Calculated properties

When Sb substituting for Nb in NbO (Pm-3m) (1 in 12) is calculated with r2SCAN, the lattice parameter along the a axis is 4.250 Å, the avg. dopant–NN distance (4 neighbors) is 2.262 Å and the volume change per atom is 2.357 %.
We ran PBE on trigonal Sn2GeSeTe2 (#156) and found that its lattice parameter along the a axis is 4.339 Å, its cell parameter along the c axis is 11.00 Å, its ρ_calc is 5.965 g cm⁻³, its avg. NN distance rNN is 2.947 Å and its shortest nearest-neighbor distance is 2.895 Å.
We ran PBEsol on thenardite (Na2SO4) (Fddd) and found that its lattice parameter along the a axis is 5.871 Å, its unit-cell edge length b is 9.789 Å, its cell parameter along the c axis is 12.31 Å, its ρ_calc is 2.666 g cm⁻³, its avg. NN distance rNN is 1.730 Å and its shortest nearest-neighbor distance is 1.490 Å. As measured, it has a = 5.86 Å (oF56, on the paper's own axes) and a density of 2700 kg/m³ (323 to 373 K).
We ran PBE on trigonal ordered MgS0.5Se0.5 (#156) and found that its lattice parameter along the a axis is 4.138 Å and its cell parameter along the c axis is 13.44 Å.
When Al3GaSb3Bi (Pmm2) is calculated with r2SCAN, the lattice parameter along the a axis is 4.392 Å, the unit-cell edge length b is 8.787 Å and the cell parameter along the c axis is 6.213 Å.
We ran PBE+D3(BJ) on monoclinic Hf3S4Se2 (#12) and found that its lattice parameter along the a axis is 13.31 Å, its unit-cell edge length b is 3.639 Å, its cell parameter along the c axis is 8.697 Å, its ρ_calc is 6.723 g cm⁻³, its avg. NN distance rNN is 2.553 Å and its lattice angle β of the conventional cell is 105.5 degrees.
When Mg substituting for Sr in BaSrTiSnO6 (F-43m) (1 in 4) is calculated with PBEsol, the lattice parameter along the a axis is 8.045 Å, the avg. dopant–NN distance (12 neighbors) is 2.769 Å and the volume change per atom is 0.111 %.
When hydrogen on the oxygen site (HO) in tetragonal ceric oxide (#139) (+1.6% biaxial strain in the (001) plane, 1/16 doping) is calculated with PBE, the lattice parameter along the a axis is 3.925 Å, the cell parameter along the c axis is 5.429 Å, the avg. dopant–NN distance (4 neighbors) is 2.435 Å and the volume change per atom is 0.274 %.
We ran PBE on carbon on the nitrogen site (CN) in delta-hafnium(III) nitride (1 out of 27) and found that its lattice parameter along the a axis is 4.539 Å, its avg. dopant–NN distance (6 neighbors) is 2.250 Å and its volume change per atom is 0.312 %.
We ran PBE on rhombohedral ordered InP0.5As0.5 (#160) and found that its lattice parameter along the a axis is 4.291 Å, its cell parameter along the c axis is 21.04 Å, its ρ_calc is 4.981 g cm⁻³, its avg. NN distance rNN is 2.606 Å and its shortest nearest-neighbor distance is 2.582 Å.
We ran r2SCAN on O substituting for N (site 4 of 4) in AlGa3N4 (P3m1) (1 in 16) and found that its lattice parameter along the a axis is 3.174 Å, its cell parameter along the c axis is 10.34 Å, its avg. dopant–NN distance (4 neighbors) is 2.005 Å and its volume change per atom is 1.232 %.
We ran PBE on trigonal ordered Mg0.5Cd0.5Se (#156) and found that its lattice parameter along the a axis is 4.321 Å, its cell parameter along the c axis is 7.012 Å, its ρ_calc is 4.315 g cm⁻³, its avg. NN distance rNN is 2.622 Å and its shortest nearest-neighbor distance is 2.603 Å.
When niobium on the tungsten site (NbW) (site 1 of 2) in trigonal ordered W0.5Mo0.5S1.5Se0.5 (#156) (1 out of 6) is calculated with PBE+D3(BJ), the lattice parameter along the a axis is 3.196 Å, the avg. dopant–NN distance (6 neighbors) is 2.495 Å and the volume change per atom is 0.505 %.
When aluminum on the silicon site (AlSi) in cubic titanium orthosilicate (#216) (dopant: Al, 25%) is calculated with PBE, the lattice parameter along the a axis is 8.026 Å, the avg. dopant–NN distance (4 neighbors) is 1.756 Å and the volume change per atom is 2.859 %.
We ran r2SCAN on rhombohedral YSc2InN4 (#166) and found that its lattice parameter along the a axis is 3.299 Å and its cell parameter along the c axis is 31.97 Å.
We ran PBEsol on boron on the germanium site (BGe) (site 1 of 2) in monoclinic GeSi2N4 (#6) (1 out of 4) and found that its lattice parameter along the a axis is 7.647 Å, its unit-cell edge length b is 2.923 Å, its cell parameter along the c axis is 7.702 Å, its avg. dopant–NN distance (4 neighbors) is 1.614 Å and its volume change per atom is -3.693 %.